{"compound": "tetragonal Hf3Te2", "space_group": "I4/mmm, #139", "system": "Cu_Hf center (13-fold site), 1 in every 15 substituted", "method": "rVV10", "substitutional energy [eV]": 1.26}
{"compound": "hexagonal AlGa2N2P", "space_group": "P63mc, #186", "system": "C_P center, 1 in every 6 substituted", "method": "r²SCAN", "substitutional energy [eV]": 0.23}
{"compound": "tetragonal Nb2TiSb", "space_group": "P42/mmc, #131", "system": "Pb_Sb center, 1 in every 8 substituted", "method": "MACE-MPA-0 (machine-learned potential)", "substitutional energy [eV]": 1.25}
{"compound": "HgZn5S6", "space_group": "P3m1", "system": "P substituting for S (site 5 of 6), 1 in 24", "method": "HSE", "remark": "doubtful: it includes the strain energy of another functional's geometry", "substitutional energy [eV]": 2.78}
{"compound": "tetragonal SnZn2SiP4", "space_group": "I-4, #82", "system": "Pb_Si center, 1 in every 5 substituted", "method": "optB86b-vdW", "remark": "doubtful: it includes the strain energy of another functional's geometry", "substitutional energy [eV]": 1.56}
{"compound": "HfZr2TiSe8", "space_group": "P3m1", "system": "Te substituting for Se (site 7 of 8), 1 in 32", "method": "rVV10", "substitutional energy [eV]": 0.87}
{"compound": "Cu2InGaO4", "space_group": "Imm2", "system": "P substituting for O (site 4 of 4), 1 in 16", "method": "GGA-PBEsol", "substitutional energy [eV]": 4.82}
{"compound": "tetragonal MoZr2Ge2", "space_group": "P4/mbm, #127", "system": "Ti_Zr center, 1 in every 12 substituted", "method": "r²SCAN", "substitutional energy [eV]": 0.56}